Q: What does r2SCAN+D3(BJ) give for MgZnS2 (Pnma)?
A: The V/N is 20 Å³/atom.